Simulation summary

According to MACE-MPA-0 (machine-learned potential), Cu2GeS3 [Imm2] (-2.25% uniaxial strain along [010]) (remark: without LO-TO splitting) has a maximum zone-center phonon frequency (no LO-TO splitting) of 363 cm-1.
At the AM05+SOC level, MoVTa2 [Fm-3m, no. 225] shows a density of states within about 0.2 eV of the Fermi energy of 1.294 states/eV per atom.
According to PET-OMat-S (machine-learned potential), Co2Ca2Ge2C [C2/m, no. 12] has a G_VRH of 46.70 GPa, a Hill-averaged Young's modulus of 115.7 GPa, a Poisson's ratio (Voigt–Reuss–Hill average) of 0.239, a longitudinal wave speed c_L in a polycrystal of 5.212 km s⁻¹, a polycrystalline transverse sound velocity of 3.052 km s⁻¹ and a Debye temperature from elastic wave velocities of 393.3 K.
According to rMS-RPBEl, Ni2RhTa [I4/mmm, no. 139] has a calculated bandgap energy of 0.00 eV.
At the WC level, Ca2TeCl2 [P-3m1] shows a G_VRH of 16.25 GPa, a Hill-averaged Young's modulus of 42.78 GPa, an elastic constant C11 of 63.08 GPa, an elastic constant C12 of 29.64 GPa and an elastic constant C13 of 34.58 GPa.
According to AM05, GaFeMn2 [P4/mmm, no. 123] has a mean atomic volume of 11.6 Å^3/atom.
At the r2SCAN meta-GGA level, CoCs2Cl4F2 [I4/mmm, no. 139] (remark: doubtful: the run may have ended in a false, metastable or unconverged electronic or spin state) shows a total magnetic moment per atom of 0.34 μB/atom.
At the r2SCAN meta-GGA level, Ti6SeO5 [P-62m, no. 189] (biaxially strained by -2% in the (10-10) plane) shows a mean atomic volume of 10.6 Å^3/atom.
According to QSGW, TaLi7O6 [R3, no. 146] (uniaxial strain ∥ [0001]: +2.4%, transverse dimensions constant) has a calculated bandgap energy of 8.16 eV.
According to DD-PBE0+SOC, ordered BeSe0.4Te0.6 [I-4m2, no. 119] has a calculated E_g^dir of 2.574 eV.
At the DFT (PBEsol) level, AlCuY [C2/m, no. 12] (remark: without LO-TO splitting) shows a maximum zone-center phonon frequency (no LO-TO splitting) of 312 cm-1.
At the LDA+SOC level, Cu2Mg2Ba3As4 [P-3m1, no. 164] shows a min. optical phonon freq. at Γ (imag. as negative) of 48.58 cm-1.